Formula & Case & Method & Remark & Result \\
\hline
otherwise H-covered Si(001)-2×1 & band of the rock of GeH3 bonded to Ge (2 modes per cell) at the reacting site after the step GeH4(g) → GeH3* + H* (at the two atoms of one dimer (bare Ge and bare Ge)), 2.4 nm² cell & r2SCAN+rVV10 & the product may have lower forms & intensity-weighted band center in the harmonic approximation 456 cm-1; vibrational wavenumber in the harmonic approximation with hydrogen exchanged for deuterium 334 cm-1 \\
a-SiO$_{2}$ surface at a coverage of 4.1 OH/nm² & band of the antisymmetric C-H stretch of CH3 bonded to C (5 modes per cell) at the reacting site before the step O-H* + O-Hf(NEtMe)3* → (O)2Hf(NEtMe)2* + HNEtMe (earlier: Hf(NEtMe)4 binds at O-H and loses NEtMe as HNEtMe), cell area 1.5 nm² & GGA-PBEsol & such values missed their lab check in r2SCAN+rVV10; one small patch, and a learned potential made the glass & intensity-weighted band center in the harmonic approximation 3033 cm-1 \\